First-principles data

Compound	Space group	System	Method	Remark	Result
ordered TiCoSi0.5Ge0.5	Pmc21, orthorhombic	Pmc21-type order, 67% pairs of dissimilar atoms	r2SCAN meta-GGA	-	calculated band gap Eg 0.0 eV
ordered Ca4Mg2.5Zn0.5	Cmmm, orthorhombic	at 4 GPa	r2SCAN meta-GGA	-	mass density 2.122 g/cm^3; average distance from each atom to its closest neighbor 3.164 Å; minimum first-shell coordination distance d_min of Zn 3.161 Å; longest Zn–neighbour distance in the first coordination sphere 3.162 Å; ΔV/V0 -12.11 %
ordered In0.25Al0.75As	Fmm2, orthorhombic	-	sX-LDA	doubtful: it includes the strain energy of another functional's geometry	relative energy E_rel (reference: Pmm2 ordering) -4.997 meV atom⁻¹
AlGa2B2As5	Cm, monoclinic	Cm-type order, 50% pairs of dissimilar atoms	HSE06 hybrid DFT	-	calculated band gap Eg 1.2 eV
Ag4Au2PtNi	Pm, monoclinic	biaxial ε∥ = -1.5%, (001) plane	r2SCAN meta-GGA	-	density of electronic states g(E) within roughly 0.2 eV on either side of the Fermi level 0.440 states/eV per atom; E(ε) − E(0) 5.982 meV atom⁻¹; avg. in-plane stress (+ = tension) -4.097 GPa
MoSbF6	R-3	-	MVS	-	largest local magnetic moment (spin contribution) 2.629 μ_B
niobium dioxide	Fmm2, orthorhombic	-	rVV10	-	density of electronic states g(E) within roughly 0.2 eV on either side of the Fermi level 0.549 states/eV per atom; average Fermi velocity 2.522 10⁵ m/s
ordered In0.5Al0.5P0.5As0.5	Pmm2, orthorhombic	uniaxial strain ε = +1.5% along [001]	GW (G0W0 from LDA)	-	calculated direct gap Eg,dir 1.424 eV
Al4B2As5Sb	P3m1, trigonal	fixed Ga4B2As5Sb cell	WC	-	calculated band gap Eg 0.0 eV
HfZn3AlGa2	C2/m	C2/m order with 33% unlike pairs	PET-MAD-S 1.6 (machine-learned potential)	-	E_form -0.2 eV atom⁻¹
As4Se2S3	C2/c, monoclinic	-3.6% axial strain along [100] at fixed cross-section	rev-vdW-DF2	doubtful	k at 589 nm 1.742
MoVSnS6	P3m1, trigonal	-	rev-vdW-DF2	-	volume per atom 19 Å3/atom